Calculated properties

crystal & space group & system & functional & remark & result \\
\hline
Zn$_{2}$TeSe & Cm, #8 & point defect H$_{i}$ & r²SCAN+rVV10 with HSE06 band edges & - & transition level above valence band (+1/-1) 1.06 eV; transition level below conduction band (+1/-1) 1.04 eV \\
Cu3N & Pm-3m & Mg on Cu's site & r²SCAN with HSE06 band edges & - & transition level above valence band (+1/0) 0.85 eV; transition level below conduction band (+1/0) 0.02 eV \\
Rb$_{2}$Bi$_{2}$(SeO$_{3}$)$_{3}$F$_{2}$ & Cm, #8 & point defect Pb$_{Bi}$, at (0.71, 0, 0.18), Wyckoff 2a & r²SCAN with HSE06 band edges & - & transition level above valence band (+1/0) 0.90 eV; transition level below conduction band (+1/0) 3.63 eV; transition level above valence band (0/-1) 1.09 eV; transition level below conduction band (0/-1) 3.44 eV \\
cubic Y2O3 & Ia-3 & Al on Y's site, site 8a at 0 0 0 & HSE06 hybrid DFT & - & transition level above valence band (+3/+2) 0.34 eV; transition level below conduction band (+3/+2) 5.31 eV; transition level above valence band (+2/0) 0.88 eV; transition level below conduction band (+2/0) 4.77 eV \\
HfZrO4 & Pc & Sc on Hf's site next to W on Hf's site, an ordered alloy & r2SCAN meta-GGA & some electrons of Sc_Hf–W_Hf(-4) may be the host's own; some electrons of Sc_Hf–W_Hf(-5) may be the host's own & transition level above valence band (-4/-5) 4.65 eV \\
alpha-Zn$_{2}$V$_{2}$O$_{7}$ & C2/c, #15 & point defect Al$_{Zn}$ & HSE06 hybrid DFT & further charges may be stable & transition level above valence band (+1/0) 3.06 eV; transition level below conduction band (+1/0) 0.98 eV \\
Y$_{2}$(CN$_{2}$)$_{3}$ & C2/m, #12 & point defect Y$_{i}$ & HSE06 hybrid DFT & - & transition level above valence band (+3/+2) 1.73 eV; transition level below conduction band (+3/+2) 1.84 eV; transition level above valence band (+2/+1) 2.93 eV; transition level below conduction band (+2/+1) 0.64 eV \\
AlTaO4 & Pbcn & N on O's site, site 8d at 0.23 0.19 0.08 & HSE06 hybrid DFT & - & transition level above valence band (+3/+2) 0.97 eV; transition level below conduction band (+3/+2) 3.98 eV; transition level above valence band (0/-1) 2.13 eV; transition level below conduction band (0/-1) 2.83 eV \\
chalcopyrite InGaP$_{2}$ & - & point defect H$_{i}$ & DD-RSH-CAM & - & transition level above valence band (+1/-1) 1.39 eV; transition level below conduction band (+1/-1) 0.64 eV \\
Cd3(AsO4)2 & P21/c & Li on Cd's site, site 4e at 0.36 0.69 0.63 & r²SCAN with HSE06 band edges & - & transition level above valence band (0/-1) 1.16 eV; transition level below conduction band (0/-1) 2.34 eV \\
Mg$_{2}$TeSe & P3m1, #156 & point defect V$_{Te}$ & DD-RSH-CAM & further charges may be stable & transition level above valence band (+2/0) 1.78 eV; transition level below conduction band (+2/0) 1.60 eV \\
Na$_{3}$ScF$_{6}$ & P2$_{1}$/c, #14 & point defect V$_{F}$, 4e (0.15, 0.18, 0.45) & HSE06 hybrid DFT & - & transition level above valence band (+1/0) 7.52 eV; transition level below conduction band (+1/0) 1.81 eV; transition level above valence band (0/-1) 8.34 eV; transition level below conduction band (0/-1) 0.99 eV \\